Calculated properties

At the HSE06-D3(BJ) on r2SCAN+rVV10 geometries level, AbC/AbC-stacked PtSSe over PtS2 (Se, Pt and S planes from the bottom up) (stacking notation starts at the bottom, capitals mark anions, common in-plane lattice imposed on the layers) (remark: not checked against measurements) shows an electrostatic potential step (vacuum above minus below) of -646.7 mV.
At the HSE06-D3(BJ) on r2SCAN+rVV10 geometries level, a parallel bilayer of GaS in AbbA BccB stacking (under a vertical pressure of 4 GPa, sites lettered from the bottom, anions in capitals) (remark: not checked against measurements) shows an electrostatic potential step (vacuum above minus below) of -21.4 mV.
At the optB86b-vdW level, a bilayer of GaSe-type GaInSe2 (Se-Ga-In-Se from the bottom) on SnSe2 in AbC BccB stacking (stacking notation starts at the bottom, capitals mark anions, common in-plane lattice imposed on the layers) (remark: not checked against measurements) shows an electrostatic potential step (vacuum above minus below) of -111.4 mV, an interlayer shear mode of rigid layers of 13.9 cm-1 and an interlayer breathing mode of rigid layers of 25.9 cm-1.
According to HSE06-D3(BJ) on r2SCAN+rVV10 geometries, a bilayer of WSiGeN4 (N-Ge-N-W-N-Si-N from the bottom) on MoSi2N4 in AbBcBbA CbBaBbC stacking (sites lettered from the bottom, anions in capitals, strained to a common lattice) (remark: not checked against measurements) has an electrostatic potential step (vacuum above minus below) of 550.0 mV.